Calculated properties

Sc2LuLi3Te6 [P-31m, No. 162] by HSE (remark: doubtful: it includes the strain energy of another functional's geometry) -> E_mix (ref. LiLuTe2 and LiScTe2, both P-3m1) 3.360 meV per atom